First-principles data

compound	symmetry	functional	remark	highest phonon wavenumber at q = 0 (without LO–TO splitting) [cm⁻¹]
B2 TiRu	Pm-3m	PW91	without LO-TO splitting	218
Ba2LaCu2InO7	Pmm2	MACE-MPA-0 (machine-learned potential)	without LO-TO splitting	503